Computed values

- Cs$_{2}$Au$_{2}$P$_{2}$S$_{6}$ (C2/m, #12): r²SCAN+rVV10 density-of-states mass of conduction electrons 0.69 m_0, effective conduction band density of states (300 K) 1.4e+19 cm^-3, energy separation between the two lowest conduction bands 0.60 eV, hole effective mass m$_{p}$* 1.6 m_0, effective hole mass for density of states calculations 2.0 m_0, effective valence band density of states (300 K) 7e+19 cm^-3
- V$_{4}$O$_{3}$F$_{9}$ (P1, #1): r²SCAN+U density-of-states mass of conduction electrons 13 m_0, effective conduction band density of states (300 K) 1.2e+21 cm^-3, energy distance to the next-lowest conduction band with the same spin orientation 0.01 eV, energy offset to the CBM of the other spin channel 0.75 eV, hole effective mass m$_{p}$* 4.9 m_0, effective hole mass for density of states calculations 7.9 m_0
- BaVN$_{2}$ (Cmce, #64): DFT-r2SCAN density-of-states mass of conduction electrons 7.8 m_0, effective conduction band density of states (300 K) 5.5e+20 cm^-3, energy separation between the two lowest conduction bands 0.00 eV, hole effective mass m$_{p}$* 1.8 m_0, effective hole mass for density of states calculations 1.6 m_0, effective valence band density of states (300 K) 5.1e+19 cm^-3
- PtTe$_{2}$S$_{6}$ (C2/m, #12): r²SCAN+rVV10 density-of-states mass of conduction electrons 1.2 m_0, effective conduction band density of states (300 K) 3.4e+19 cm^-3, energy separation between the two lowest conduction bands 0.49 eV, hole effective mass m$_{p}$* 1.1 m_0, effective hole mass for density of states calculations 3.3 m_0, effective valence band density of states (300 K) 1.5e+20 cm^-3
- BaIrF$_{6}$ (R$\bar{3}$, #148): DFT-r2SCAN density-of-states mass of conduction electrons 4.1 m_0, effective conduction band density of states (300 K) 2.1e+20 cm^-3, energy distance to the next-lowest conduction band with the same spin orientation 2.95 eV, energy offset to the CBM of the other spin channel 2.73 eV, hole effective mass m$_{p}$* 12 m_0, effective hole mass for density of states calculations 13 m_0
- TlCu3Se2 (C2/m): DFT-r2SCAN density-of-states mass of conduction electrons 0.74 m_0, effective conduction band density of states (300 K) 1.6e+19 cm^-3, energy separation between the two lowest conduction bands 0.53 eV, hole effective mass m$_{p}$* 0.50 m_0, effective hole mass for density of states calculations 1.7 m_0, effective valence band density of states (300 K) 5.6e+19 cm^-3
- LaCrPuO$_{6}$ (P$\bar{3}$1c, #163): DFT-r2SCAN density-of-states mass of conduction electrons 21 m_0, effective conduction band density of states (300 K) 2.4e+21 cm^-3, energy distance to the next-lowest conduction band with the same spin orientation 0.00 eV, energy offset to the CBM of the other spin channel 0.86 eV, hole effective mass m$_{p}$* 4.6 m_0, effective hole mass for density of states calculations 2.7 m_0
- MnNb$_{2}$O$_{6}$ (C2/m, #12): r²SCAN+U density-of-states mass of conduction electrons 4.9 m_0, effective conduction band density of states (300 K) 2.8e+20 cm^-3, energy distance to the next-lowest conduction band with the same spin orientation 0.01 eV, hole effective mass m$_{p}$* 11 m_0, effective hole mass for density of states calculations 14 m_0, effective valence band density of states (300 K) 1.3e+21 cm^-3
- CsBi$_{2}$Br$_{7}$ (P$\bar{1}$, #2): r²SCAN+rVV10 density-of-states mass of conduction electrons 3.8 m_0, effective conduction band density of states (300 K) 1.9e+20 cm^-3, energy separation between the two lowest conduction bands 0.00 eV, hole effective mass m$_{p}$* 5.5 m_0, effective hole mass for density of states calculations 5.4 m_0, effective valence band density of states (300 K) 3.1e+20 cm^-3
- Tl$_{2}$MoCl$_{2}$F$_{4}$ (C2/m, #12): r²SCAN+U density-of-states mass of conduction electrons 13 m_0, effective conduction band density of states (300 K) 1.2e+21 cm^-3, energy distance to the next-lowest conduction band with the same spin orientation 1.00 eV, hole effective mass m$_{p}$* 3.0 m_0, effective hole mass for density of states calculations 5.6 m_0, effective valence band density of states (300 K) 3.3e+20 cm^-3
- BiCl$_{3}$ (Pnma, #62): r²SCAN+rVV10 density-of-states mass of conduction electrons 1.9 m_0, effective conduction band density of states (300 K) 6.4e+19 cm^-3, energy separation between the two lowest conduction bands 0.00 eV, hole effective mass m$_{p}$* 2.1 m_0, effective hole mass for density of states calculations 4.7 m_0, effective valence band density of states (300 K) 2.5e+20 cm^-3
- RbBO2 (R-3c): DFT-r2SCAN density-of-states mass of conduction electrons 0.55 m_0, effective conduction band density of states (300 K) 1e+19 cm^-3, energy separation between the two lowest conduction bands 2.19 eV, hole effective mass m$_{p}$* 9.1 m_0, effective hole mass for density of states calculations 7.5 m_0, effective valence band density of states (300 K) 5.2e+20 cm^-3